Simulation summary

We ran transition-state theory on optB88-vdW//r2SCAN+rVV10 on MoO2Cl2 adsorbed on a full inhibitor layer of bis(dimethylamino)dimethylsilane (bound by SiMe2(NMe2)2 + H* → SiC4H12N* + C2H7N; 1.7 per nm²) on a-HfO2 with a surface OH coverage of 6.7 per nm² (1.19 nm² supercell, gas pressure 10 Pa) (remark: not checked against measurements; one patch of a glass that a learned potential made; with estimated vibrations) and found that its log10(θ) at adsorption-desorption equilibrium for the intact molecule, 400 °C, reactions ignored is -1.9.